Task: estimate the r²SCAN result for Sr2Ca5Ag2 (Cmce).
Answer: volume magnetization μ_0M 0.021 T and DOS spin polarization at E_F 14 %

Task: estimate the r²SCAN result for Hf₂ZrTiN₄ (P2/m, monoclinic).
Answer: volume 11 Å^3/atom

Q: What does r2SCAN+U give for SrMn3O(PO4)3 (P21/m)?
A: The average net Bader charge per Sr atom is 1.71 e, the average net Bader charge per Mn atom is 1.93 e, the average net Bader charge per P atom is 3.88 e and the average net Bader charge per O atom is -1.47 e.

Task: estimate the r²SCAN result for La₂Rh₃Al₉ (Cmcm, orthorhombic).
Answer: 5d-projected electron count per La site in the occupied bands 2.6, E_F-referenced center of mass of the occupied La 5d partial DOS -2.28 eV, 4f-projected electron count per La site in the occupied bands 0.2, E_F-referenced center of mass of the occupied La 4f partial DOS -1.72 eV, 4d-projected electron count per Rh site in the occupied bands 8.4 and E_F-referenced center of mass of the occupied Rh 4d partial DOS -2.75 eV

Q: What does r2SCAN+rVV10 give for Ba2PtSb3 (Fmmm)?
A: The Pt–Sb nearest-neighbor distance is 2.57 Å and the Ba–Sb nearest-neighbor distance is 3.49 Å.

Q: What does r2SCAN+rVV10 give for Na₂TlPSe₄ (P4̄2₁c, tetragonal)?
A: The P–Se nearest-neighbor distance is 2.22 Å, the Na–Se nearest-neighbor distance is 2.90 Å and the Tl–Se nearest-neighbor distance is 3.33 Å.

Task: estimate the r2SCAN+rVV10 result for C₁₁H₉NO₂ (P1̄, triclinic).
Answer: distance to the convex hull 225 meV atom⁻¹, cohesive energy 5.20 eV atom⁻¹ and crystallographic density D_x 1.48 g/cc

Q: What does r²SCAN give for SrCaGaAl (Amm2, orthorhombic)?
A: The reflectivity at 450 nm is 40 %, the reflectivity at 550 nm is 48 %, the reflectivity at 633 nm is 45 % and the reflectivity at 650 nm is 47 %.

Q: What does HSE06 give for K2TlAsF6 (P1)?
A: The calculated E_g is 5.2 eV.

Task: estimate the r²SCAN result for VNi2Rh (Pmmn).
Answer: 3d-projected electron count per V site in the occupied bands 3.9, E_F-referenced center of mass of the occupied V 3d partial DOS -2.58 eV, 3d-projected electron count per Ni site in the occupied bands 8.8, E_F-referenced center of mass of the occupied Ni 3d partial DOS -2.21 eV, 4d-projected electron count per Rh site in the occupied bands 8.3 and E_F-referenced center of mass of the occupied Rh 4d partial DOS -3.53 eV

Task: estimate the r²SCAN result for LaScAg₂ (P4/mmm, tetragonal).
Answer: imaginary part of the interband dielectric function at 0.5 eV 81, imaginary part of the interband dielectric function at 0.75 eV 53, imaginary part of the interband dielectric function at 1 eV 23, imaginary part of the interband dielectric function at 1.25 eV 14, imaginary part of the interband dielectric function at 1.5 eV 14 and imaginary part of the interband dielectric function at 2 eV 11

Q: What does r²SCAN give for Ni₂Cu₃Zn₂ (P1̄, triclinic)?
A: The elastic modulus c11 is 264 GPa, the elastic modulus c12 is 123 GPa, the elastic modulus c13 is 106 GPa, the elastic modulus c22 is 240 GPa, the elastic modulus c23 is 131 GPa and the elastic modulus c33 is 254 GPa.

Q: What does r²SCAN give for Zr₃Zn₃N (Fd3̄m, cubic) (remark: metallic, and in good metals electrons carry most of the heat)?
A: The electronic heat conductivity λ_e at 300 K by the Wiedemann–Franz–Lorenz law is 5.9 W/(m·K), the bulk-to-shear modulus ratio is 1.61, the longitudinal wave velocity is 5.91 km s⁻¹, the v_t is 3.44 km s⁻¹, the Debye-averaged speed of sound is 3.82 km s⁻¹, the θ_D is 453 K and the theoretical minimum κ_L is 1.1 W/(m·K).

Q: What does r2SCAN+rVV10 give for CaLa₂ZrAs₄ (P2/m, monoclinic)?
A: The average Bader volume of Ca is 13.5 Å^3, the average Bader volume of La is 22.4 Å^3, the average Bader volume of Zr is 15.5 Å^3 and the average Bader volume of As is 33.3 Å^3.

Task: estimate the r²SCAN result for Cr₃CoNi₁₂ (P4/mmm, tetragonal).
Answer: cobalt site moment 2.16 μ_B

Q: What does r²SCAN give for CaAg6O8 (Fm-3m)?
A: The modulus of rigidity is 23.3 GPa, the modulus of elasticity in tension is 65.2 GPa, the negative ratio of transverse to axial strain is 0.40, the crystallographic density D_x is 5.56 g/cc, the modulus of hydrostatic compression is 110 GPa and the A^U is 0.09.

Q: What does r²SCAN give for Sr₂Rh₄ZnSb₃ (P4̄m2, tetragonal)?
A: The imaginary part of the interband dielectric function at 3 eV is 7.3 and the imaginary part of the interband dielectric function at 5 eV is 5.5.

Task: estimate the r²SCAN result for Cu₂HfSe₂S (C2/m, monoclinic).
Answer: formation energy per atom -0.9 eV atom⁻¹

Task: estimate the r²SCAN result for CuMnHfS₄ (Imma, orthorhombic).
Answer: Fermi-level DOS including spin-orbit effects 0.08 per eV per atom and cohesive energy with SOC 4.73 eV atom⁻¹

Q: What does r2SCAN shifted to the HSE06 gap give for HfSn(PO₄)₂ (C2/m, monoclinic)?
A: The RI (long-wavelength limit) is 1.83, the electronic part of the relative permittivity (ε_el) is 3.33, the n at 589 nm is 1.86, the long-wavelength Δn is 0.069, the birefringence at 589 nm is 0.073 and the ν_d is 34.

Q: What does r²SCAN give for HfTi₃Pd₂ (P4mm, tetragonal)?
A: The N_5d(E_F) of Hf in states/(eV·Hf atom) is 0.56, the N_3d(E_F) of Ti in states/(eV·Ti atom) is 0.68 and the N_4d(E_F) of Pd in states/(eV·Pd atom) is 0.22.

Q: What does r²SCAN give for MgRh₂Cu (P4/mmm, tetragonal)?
A: The ρλ figure of merit along the worst transport axis is 8.34 ×10⁻¹⁶ Ω m² and the charge-current spin polarization P_j is 2 %.

Q: What does r²SCAN give for Ti₂Cr₃Co (R3̄m, rhombohedral)?
A: The titanium site moment is -0.27 μ_B and the cobalt site moment is 1.13 μ_B.

Q: What does r2SCAN+rVV10 give for BaMgBiSb (I4/mmm, tetragonal)?
A: The 5p-projected electron count per Ba site in the occupied bands is 6.0, the E_F-referenced center of mass of the occupied Ba 5p partial DOS is -13.76 eV, the 6s-projected electron count per Bi site in the occupied bands is 1.8, the E_F-referenced center of mass of the occupied Bi 6s partial DOS is -10.30 eV, the 6p-projected electron count per Bi site in the occupied bands is 3.7 and the E_F-referenced center of mass of the occupied Bi 6p partial DOS is -1.77 eV.